Simulation summary

Compound; Functional; Remark; Mo–P distance in the transition state, breaking bond [angstrom]; Absolute value of the transition-state imaginary frequency, frozen slab [1/cm]; net QTAIM charge on the adsorbate in the transition state [e]; ZPE correction to E_a,fwd [eV]
surface reaction Mo(PF2)2(PF3)_ads → Mo(PF2)(PF3)_ads + PF2_ads over Mo(110); rev-vdW-DF2; further bonds break past the saddle; 3.87; 44; -1.46; 0.00